Task: estimate the rev-vdW-DF2 result for the band of the symmetric C-H stretch of CH3 bonded to Si (3 modes per cell) at the reacting site before the step O-SiMe3* + BCl3 → O-BCl2* + SiMe3Cl (earlier: SiMe3(NMe2) binds at O-H and loses NMe2 as HNMe2) on (101) surface of α-cristobalite SiO$_2$ with 4.9 Q³ silanols/nm² (1.6 nm² per periodic cell) (remark: not checked against measurements).
Answer: infrared band strength per cell for out-of-plane polarisation 2.5 km/mol